Compound	Symmetry	System	Method	Remark	Substitution energy [eV]
Al₃Ga₂InSb₆	Pm	thallium incorporated on the gallium sublattice (site 1 of 2), 1 in 8	r2SCAN meta-GGA	-	0.7
Sr₂SnO₄ (distrontium stannate)	Cmce	cadmium incorporated on the strontium sublattice, 1 in 8	SCAN+rVV10	doubtful: it includes the strain energy of another functional's geometry	4.6
rock-salt indium(II) telluride	-	platinum incorporated on the indium sublattice, 1 in 16	r2SCAN meta-GGA	doubtful	0.5
LaNiGe3	I4mm	Al substituting for Ge (5-fold site), 1 in 15	MACE-MPA-0 (machine-learned potential)	-	-0.1
Zr3Ta2C5	C2/m	W substituting for Ta, 1 in 6	DFT (PBEsol)	-	1.5
Ag4SnBi	F-43m	Sb substituting for Bi, 1 in 4	DFT (PBEsol)	-	0.2
AlLiRb₂F₆	P3̄m1	indium incorporated on the aluminum sublattice, 1 in 6	r²SCAN+D3(BJ)	-	5.0
Bi₄Sb₂S₂Te₇	P1	cadmium incorporated on the bismuth sublattice (site 3 of 4), 1 in 8	MS0	doubtful: it includes the strain energy of another functional's geometry	0.0
wolframite-type gallium orthotantalate	-	bismuth incorporated on the gallium sublattice, 1 in 4	r²SCAN+D3(BJ)	-	3.2
BiIn₄Te₂	I4₁/amd	phosphorus incorporated on the tellurium sublattice, 1 in 8	DFT-LDA	-	0.7
Mo₃S₃I	R3̄	bromine incorporated on the iodine sublattice, 1 in 4	r2SCAN meta-GGA	-	-0.5
KLaGeSe4	P21	Br substituting for Se (site 4 of 4), 1 in 16	r²SCAN+rVV10+SOC	doubtful: it includes the strain energy of another functional's geometry	0.4
wurtzite aluminium nitride	P6₃mc	iridium incorporated on the aluminum sublattice, 1 in 24	PET-OMat-S+D3(BJ) (machine-learned potential)	-	7.5
Al₂CrNb₃C₂	P3m1	indium incorporated on the aluminum sublattice (15-fold site), 1 in 8	rMS-RPBEl	doubtful: it includes the strain energy of another functional's geometry	0.5
Al₃Ga₃Nb₂	P4̄m2	zirconium incorporated on the niobium sublattice, 1 in 8	BEEF-vdW	doubtful	-0.3
Zr₆HfC₂N₅	Imm2	boron incorporated on the carbon sublattice (next to 2 Hf and 4 Zr), 1 in 4	SevenNet-l3i5 (machine-learned potential)	-	0.7